[rev-vdW-DF2] the reaction Ti(cyclo[CCHCHCHCH])(CH3)2(Cp)* → Ti(CH3)2(Cp)* + cyclo[CCHCHCHCH]* on Si/Ti-terminated Ti5Si3(0001) (remark: the program warned about an electronic state): titanium-carbon distance in the activated complex (bond being broken) = 3.16 Å, imaginary frequency of the transition state (magnitude, rigid slab) = 50 cm^-1, net adsorbate charge at the transition state from Bader analysis = -0.98 e, ΔZPE‡ (forward) = -0.02 eV